{"formula": "InCaRbP2", "sg": "P-4m2", "xc": "PBEsol+D3(BJ)", "electron band mass [m_e]": 0.21}